Compound & Symmetry & System & Method & Result \\
\hline
TiMoS2Te2 & P3m1 & +3% shear strain between [11-20] and [0001] & rev-vdW-DF2 & average DOS within approximately ±0.2 eV of the Fermi level 0.377 states/eV per atom \\
W$_{3}$Mo$_{3}$SnGe & R3 & on the lattice of Nb3Mo3SnGe & r2SCAN+SOC & average DOS within approximately ±0.2 eV of the Fermi level 0.502 states/eV per atom \\
Ti$_{2}$NbSb & P4/mmm & - & LDA & average DOS within approximately ±0.2 eV of the Fermi level 0.778 states/eV per atom; mean Fermi speed 3.248 10⁵ m/s \\
WPtRh & I4mm & - & HSE06 & average DOS within approximately ±0.2 eV of the Fermi level 0.538 states/eV per atom; mean Fermi speed 6.629 10⁵ m/s \\